First-principles data

Crystal, Space group, System, Functional, Remark, Result
Ca₂Pt₃O₈, No. 166, -, DFT (r2SCAN), -, bulk modulus B 133 GPa
pentatungsten trisilicide (101), No. 140, -, DFT (r2SCAN), -, E_vac − E_F 4.68 eV
Ca₃In₂O₆, No. 26, -, DFT (r2SCAN), -, net magnetic moment μ 0.00 μB/atom
DyTaO4, P2/c, -, hybrid DFT (HSE06), -, formation energy from the elements -3.40 eV atom⁻¹
Pd₆Te, No. 166, -, DFT (r2SCAN), -, "plasma frequency anisotropy ω_p,mid/ω_p,max along the principal axes 1; flat-surface solar absorptance 35 %; daylight transmittance at a film thickness of 10 nm 27 %; negative of the ratio of the real to the imaginary part of the permittivity at 633 nm 0.44; reflectance at 633 nm 63 %; reflectance contrast between polarisations at 633 nm 2 points"
Y₃BiS₆, No. 11, -, r2SCAN+rVV10, -, net magnetic moment μ 0.00 μB/atom
L10 CoPt (201), No. 123, -, DFT (r2SCAN), -, E_vac − E_F 4.79 eV
SrZnBi₂, No. 139, -, DFT (r2SCAN), -, V/N 30.0 Å^3/atom
Ti₃NbIr₂, No. 65, -, DFT (r2SCAN), -, average interband ε_2 from 800 to 2500 nm 42.4; mean absorption cross section per unit volume of a small sphere in water at wavelengths from 700 to 1350 nm 2.6 μm² per μm³; mean absorption cross section per unit volume of a small sphere in water at wavelengths from 400 to 700 nm 10.8 μm² per μm³
Cu2CdSiSe2S2, C2, -, DFT (r2SCAN), -, "κ_L along a at 300 K (BTE, r2SCAN) 3.03 W/mK; κ_lat,b (300 K, BTE, r2SCAN) 3.41 W/mK; κ_ph ∥ c (300 K, BTE, r2SCAN) 3.51 W/mK; cutoff MFP giving half of the total lattice thermal conductivity at 300 K by the BTE with the r2SCAN meta-GGA 125.2 nm; isotopically pure average lattice thermal conductivity at 300 K (r2SCAN, BTE) 3.31 W/mK; four-phonon contribution to the total scattering rate of heat-carrying phonons at 300 K (BTE, r2SCAN) 15.0 %"
ZrZnGa₂, No. 123, -, DFT (r2SCAN), -, net magnetic moment μ 0.00 μB/atom
gadolinium hafnate, No. 227, -, "r2SCAN, with HSE06's ε∞", -, ε(0) 35.0
Hf₃Te, No. 82, -, G0W0@r2SCAN, -, "G0W0 quasiparticle lifetime of electrons 2 eV above the Fermi level 6.2 fs; mean free path for inelastic scattering of 2 eV electrons at the G0W0 level 1.0 nm; mean free path for inelastic scattering of 5 eV electrons at the G0W0 level 0.2 nm; hot-hole lifetime at 2 eV (G0W0) 3.4 fs; hole λ_inel (2 eV, G₀W₀) 0.5 nm"
triclinic nickel metavanadate, -, -, DFT (r2SCAN), -, G-modulus 64 GPa; E 162 GPa
La2InTe, Cmcm, (111) surface, DFT (r2SCAN), -, E_surf 0.64 J/m^2
ordered Ga₁.₇₅Al₀.₂₅O₃ (110), No. 2, -, DFT (r2SCAN), -, E_surf 0.71 J/m^2
CaHgO₂, No. 166, -, DFT (r2SCAN), -, V/N 17.2 Å^3/atom
A15 Ta₃Au (211), -, -, DFT (r2SCAN), -, E_surf 2.42 J/m^2
NaSi₂N₃, No. 36, -, hybrid DFT (HSE06), without LO-TO splitting, maximum zone-center phonon frequency (no LO-TO splitting) 1128 1/cm
Sr₂Bi₂Te₅, No. 164, -, hybrid DFT (HSE06), -, theoretical minimum direct energy gap 1.08 eV
scandium aluminate perovskite, No. 62, -, "HSE06, without spin-orbit coupling", -, theoretical bandgap of the photodiode absorber 6.57 eV
SrNi₂V₂O₈, No. 110, -, r2SCAN+U, without LO-TO splitting, maximum zone-center phonon frequency (no LO-TO splitting) 934 1/cm
MnCo₆As₄, No. 187, -, DFT (r2SCAN), -, density 8.46 g cm⁻³; decomposition energy (negative if stable) 78 meV atom⁻¹; cohesion energy 4.04 eV atom⁻¹; density of states at the Fermi level 0.42 per eV per atom
As₃Se₂, No. 166, -, vdW-DF-cx, -, formation energy from the elements -0.04 eV atom⁻¹